Simulation summary

[DFT (r2SCAN)] RuFeRhGa (No. 216): bulk elastic modulus = 229 GPa
[MACE-MPA-0 (machine-learned potential)] ScZrRuFe (No. 216): bulk elastic modulus = 153 GPa
[PET-OMAD-S (machine-learned potential)] TiHf2NbC4 (No. 160): bulk elastic modulus = 245 GPa
[MACE-MPA-0 (machine-learned potential)] BaSr2CaSb2O (No. 107): bulk elastic modulus = 35 GPa
[DFT-PBEsol] Sc3AlO (No. 47): bulk elastic modulus = 98 GPa
[PET-OMat-S (machine-learned potential)] HfIrAl2 (Cmcm): bulk elastic modulus = 145 GPa
[DFT-PBEsol] Y3Pd2Al7 (R-3m): bulk elastic modulus = 99 GPa
[DFT-PBEsol] WCoNi2 (No. 139): bulk elastic modulus = 286 GPa
[PET-OMat-S (machine-learned potential)] Sc3Ru2Ir (No. 164): bulk elastic modulus = 150 GPa
[PET-OMat-S (machine-learned potential)] ZrTiNi2InSb (No. 43): bulk elastic modulus = 116 GPa
[DFT-PBEsol] ordered YSc2PAs1.5Sb0.5 (No. 8): bulk elastic modulus = 87 GPa
[DFT (r2SCAN)] Cs3Al2GaBi3H3 (No. 146): bulk elastic modulus = 24 GPa
[PET-OMat-S (machine-learned potential)] MgCd2HgTe4 (R3m): bulk elastic modulus = 34 GPa
[DFT-PBEsol] Sc6Ru5Co (Immm): bulk elastic modulus = 152 GPa
[DFT-PBEsol] NaSO2Br (No. 11): bulk elastic modulus = 12 GPa
[PET-MAD-S 1.6 (machine-learned potential)] ordered In0.8Ga0.2As0.2Sb0.8 (No. 44): bulk elastic modulus = 46 GPa
[DFT-PBEsol] Cr4Fe5 (No. 139): bulk elastic modulus = 240 GPa
[PET-OMAD-S (machine-learned potential)] ScAu2AgGa2 (P-3m1): bulk elastic modulus = 106 GPa
[DFT-PBEsol] Mn2AuC (No. 166): bulk elastic modulus = 184 GPa
[DFT-PBEsol] Sr2ZrTaO6 (No. 225): bulk elastic modulus = 180 GPa
[hybrid DFT (HSE06)] CsTlSe2 (No. 140): bulk elastic modulus = 17 GPa
[MEAM (force field)] Mn2Fe2Co3 (Imm2): bulk elastic modulus = 177 GPa
[MACE-MPA-0+D3(BJ) (machine-learned potential)] Ca4Al3GaAs4O4 (Cm): bulk elastic modulus = 75 GPa
[MACE-MPA-0 (machine-learned potential)] NbCoCuIn (No. 216): bulk elastic modulus = 172 GPa